crystal, space group, case, theory, remark, highest-frequency Γ mode without LO–TO splitting [cm^-1]
B2AsN, No. 115, -, LDA, without LO-TO splitting, 849
B4 MgSe, -, +1.2% biaxial strain in the (11-20) plane, PBEsol, without LO-TO splitting, 287
Ga2Te3, No. 109, -1.5% biaxial strain in the (001) plane, PBEsol, without LO-TO splitting, 256
Pt5ZnAl2, No. 65, -, PBEsol, without LO-TO splitting, 263